Calculated properties

| Compound | Case | Method | Remark | A_iso(¹¹⁵In) [MHz] | Weakest principal hyperfine coupling to the indium-115 nucleus [MHz] | ¹¹⁵In hyperfine coupling tensor principal component (intermediate in magnitude) [MHz] | ¹¹⁵In HFCC (largest-magnitude principal component) [MHz] |
|---|---|---|---|---|---|---|---|
| amorphous InGaZnO4 (cooled at 3 K/ps) | In atom (neighbours O at 2.05, 2.08, 2.16, 2.19 and 2.29 Å; nearest metal In at 3.14 Å; 4.93 Å from the defect) at an O vacancy (charge +1; the missing O was bonded to 1 In, 1 Ga and 2 Zn; nearest metals Ga at 1.8 Å, Zn at 1.9 Å, In at 2.5 Å, Zn at 2.8 Å and Ga at 3.6 Å) | LAK on r²SCAN geometries | not checked against measurements; a learned potential made the glass; it may ionize in a larger cell; the isotropic part lacks core polarization; this form is never the stable one in HSE06 | 162 | 159 | 159 | 169 |
| a-InGaZnO (In:Ga:Zn = 1:1:2) | In atom (neighbours O at 2.09, 2.14, 2.15, 2.24 and 2.27 Å; nearest metal Zn at 2.83 Å; 2.19 Å from the defect) at an O vacancy (charge +1; the missing O was bonded to 1 In, 1 Ga and 2 Zn; nearest metals Zn at 1.8 Å, Ga at 1.9 Å, In at 2.2 Å, Zn at 2.4 Å and In at 3.4 Å) | LAK on r²SCAN geometries | not checked against measurements; a learned potential made the glass; it may ionize in a larger cell; the isotropic part lacks core polarization; this form is never the stable one in HSE06 | 131 | 111 | 113 | 167 |
| a-InGaZnO (In:Ga:Zn = 1:3:6) | In atom (neighbours O at 2.07, 2.10, 2.15, 2.19 and 2.31 Å; nearest metal Ga at 3.18 Å; 5.01 Å from the defect) at an O vacancy (charge +1; the missing O was bonded to 1 Ga and 3 Zn; nearest metals Ga at 1.8 Å, Zn at 1.9 Å, Zn at 2.3 Å, Zn at 2.7 Å and Zn at 3.0 Å) | LAK on r²SCAN geometries | not checked against measurements; a learned potential made the glass; the isotropic part lacks core polarization; this form is never the stable one in HSE06 | 55.2 | 53.1 | 53.2 | 59.3 |
| a-InGaZnO (In:Ga:Zn = 2:1:2) | In atom (neighbours O at 2.15, 2.15, 2.15, 2.16 and 2.17 Å; nearest metal Zn at 2.94 Å; 4.52 Å from the defect) at an O vacancy holding one H (charge 0; as H on metal; the missing O was bonded to 2 In and 1 Zn; nearest metals Zn at 1.8 Å, In at 2.1 Å, In at 2.4 Å, Zn at 2.9 Å and Ga at 3.6 Å) | LAK on r²SCAN geometries | not checked against measurements; a learned potential made the glass; the isotropic part lacks core polarization; this form is never the stable one in HSE06 | 33.3 | 32.5 | 33.3 | 34.2 |